First-principles data

Within r2SCAN+rVV10//rev-vdW-DF2, an adlayer of OH on Al/Ru-terminated RuAl(110) (1.01 nm² cell) (remark: not checked against measurements; the surface itself rearranges; the slab's lower magnetic state isn't used) is found to have a mean energy of formation per adsorbate from H2O(g) and H2(g) at 13.8 per nm² of -0.81 eV and a mean energy of formation per adsorbate from H2O(g) and H2(g) at 15.8 per nm² of -0.71 eV.
Within PBEsol ΔSCF on r2SCAN+rVV10 geometries, a C atom (bonded to H, 2 C and Ru, and to Ru of the surface; one of 2 alike) of intact adsorbed Ru(EtCp)2 on clean Ru(0001) surface (surface coverage 0.99 nm⁻²) (remark: not checked against measurements; at best metastable, as a reacted form is lower) is found to have a core-level C 1s binding-energy shift (relative to C bonded to H, 2 C and Ru in gaseous Ru(EtCp)2, a mean over 2 such atoms, after adding the adsorbate-free surface's work function) of 0.18 eV.
Ni(Me-amd)2 adsorbed on Al/Ni-terminated NiAl(110) precovered with 7.3 CH3 per nm² (1.64 nm² cell, Me-amd: N,N'-dimethylacetamidinate) was studied in rev-vdW-DF2 (remark: this method missed its lab check on clean surfaces; the surface itself rearranges; a bond is so stretched that an adsorbate may be little more than its pieces; the layer rearranges into a higher form than its reference, and a lower one may exist), where its binding energy to the surface (negative if bound) equals -1.15 eV and its change in adsorption energy relative to the clean surface (positive = weaker binding) equals 2.18 eV.
Within r2SCAN on r2SCAN+rVV10 geometries, a surface O atom (bonded to 3 Ti, and to Ti of the adsorbate; 1.2 Å below the adsorbate-free surface's top heavy atom) beside the adsorbed product of the step TiCl4 → TiCl3* + Cl* on bare rutile-phase TiO2 (110) substrate (surface coverage 0.87 nm⁻²) (remark: the product may have lower forms) is found to have a net Bader charge of the oxygen atom in the ground state of -1.23 e and a net Bader charge of the core-ionized oxygen atom, core-hole charge included of -0.81 e.
Within r2SCAN on HSE06 geometries, a Pt-for-Si substitution in beta-SiC (3C polytype, charge +1, spin 1/2, about C1 symmetry, nucleus: C with 3 Si at 1.86 to 1.89 Å and 1 Pt at 2.03 Å, 2.03 Å from the atom with the most spin) (remark: in a test radical the isotropic part was over 25% off the all-electron value) is found to have an isotropic HFCC for ¹³C of 41.4 MHz and a ¹³C anisotropic hyperfine parameter b (A∥ = a + 2b) of 22.4 MHz.
one Br atom on defective freestanding ML 1H-MoS2 (single S vacancy in the top plane) (landing geometry for approach from above) was studied in RPBE-D3(0) on r2SCAN+rVV10 geometries, where its total spin moment M_s equals 1 μB.
Within HSE06 on r2SCAN geometries, an O vacancy holding one H (charge 0; with one electron trapped on metals) in a-InZnO (In:Zn = 1:2) (remark: not checked against measurements; a learned potential made the glass; such forms are almost never the stable ones; most sites may ionize in a larger cell) is found to have an rms width of the whole ESR spectrum from In, Ga and H hyperfine splittings (mean of 9 sites) of 205.1 mT, a total In, Ga and H hyperfine broadening of the ESR signal (1σ), lowest of 9 sites of 4.9 mT, a σ of the entire EPR pattern (In, Ga and H hfs), max of 9 sites of 594.8 mT and a site-to-site variability (1σ) of the overall EPR envelope width, taken as a standard deviation, from In, Ga and H hyperfine structure (9 sites) of 190.6 mT.
Within r2SCAN meta-GGA, an O atom (bonded to 1 In and 3 Zn; 3.45 Å from the defect) at an O vacancy (charge 0; the missing O was bonded to 1 In and 3 Zn; nearest metals In at 1.7 Å, Zn at 1.8 Å, Zn at 2.1 Å, Zn at 2.5 Å and In at 3.3 Å) in a-InZnO (In:Zn = 1:3) (remark: such values missed their lab check; a learned potential made the glass; it may ionize in a larger cell) is found to have a ¹⁷O QCC (C_Q) of 2.22 MHz and an asymmetry η_Q of the quadrupole coupling tensor of 0.71.